First-principles data

cyclo[CH(SiCl)CHCHCHCH]* → (Cp)* + SiCl* on RhSi(011) (Si termination, structure type MnP, b < a < c) was studied in rev-vdW-DF2 (remark: this method missed its lab check), where its intrinsic activation energy of the surface step, from the adsorbed reactant equals 0.69 eV.
Within HSE06, silicon incorporated on the gallium sublattice in corundum-type Ga2O3 (μi = μi(pure element) for every species) (remark: not checked against measurements) is found to have a midgap formation energy of -2.59 eV, an equilibrium charge state for a mid-gap Fermi level of 1 e and a formation energy at the VBM for charge state +1 of -4.91 eV.